Calculated properties

Calculations on LiCo4AlO8 (F-43m) (temperature: 300) with r2SCAN+U yield a phonon thermal conductivity in the c direction at room temperature from the BTE with r2SCAN+U force constants of 76.32 W m⁻¹ K⁻¹. Calculations on SrHfV2O8 (P-1) (temperature: 300) with r2SCAN+U yield a phonon thermal conductivity in the c direction at room temperature from the BTE with r2SCAN+U force constants of 1.92 W m⁻¹ K⁻¹.